First-principles data

| Formula | Space group | Case | Theory | Largest Ti–ligand distance in the first coordination shell [Å] | Mean lateral strain ε_lat [%] |
|---|---|---|---|---|---|
| WTiO5 | #25 | uniaxial strain ∥ [010]: -1.6% | r2SCAN | 1.791 | 0.397 |